DFT results

Task: estimate the DD-r2SCAN result for the C_N-S_N complex in wurtzite aluminum nitride (space group P6_3mc, no. 186) (in its lowest form at each charge) (remark: its two charges lie on unlike sites or axes; not checked against measurements).
Answer: donor level (+1/0) above Ev 1.92 eV, rate of change with pressure of ET − EV for the (+1/0) level 3 meV/GPa and pressure dependence of the (+1/0) level depth below EC, d(EC − ET)/dP 41 meV/GPa

Q: What does HSE06 hybrid DFT give for the Y_Hf-V_O complex in monoclinic hafnium oxide (space group P2_1/c, no. 14) (on the O site with 3 Hf neighbours at a mean 2.08 Å, net spin 0 μB at charge +1 and 1 μB at charge 0, in a metastable form at charge 0)?
A: The donor level (+1/0) above Ev is 3.93 eV and the donor level (+1/0) below Ec is 1.79 eV.